## ordered Si0.5Ge0.5S2 (P-3m1)
HSE06 results
computed smallest direct gap: 1.841 eV

## NaCuBi2O2S2 (P-4m2)
GW (G0W0 from r2SCAN) results
computed smallest direct gap: 1.440 eV
median energy of the optical transitions: 5.213 eV